First-principles data

At the rVV10+SOC level, Al4 In2 N3 Sb3 [#156] (at p = 6 GPa) shows a calculated bandgap of 0.00 eV.

At the HSE06 hybrid DFT level, rocksalt calcium monosulfide shows a calculated bandgap of 3.45 eV. In experiments on it, the band gap is 4.41 eV.